First-principles data

r2SCAN gives the (211) face of cubic TmRu (No. 221) a WF of 3.50 eV.

r²SCAN+rVV10 gives Ge5Se6 (C2/m) a total magnetic moment per atom of 0.00 Bohr magnetons per atom.

r²SCAN+rVV10 predicts that the (114) surface of SrPbTe2 (P4/mmm) has an E_surf of 0.50 J/m^2.

r²SCAN+rVV10 predicts that Bi7Mg5Te16 (R3m) has a formation enthalpy of -0.50 eV per atom.